[LAK] ordered Rb0.5K0.5HInBP2O9 (No. 1) (remark: doubtful: it includes the strain energy of another functional's geometry): energy of mixing from KHInBP2O9 and RbHInBP2O9 in the P-1 structure = 0.816 meV/atom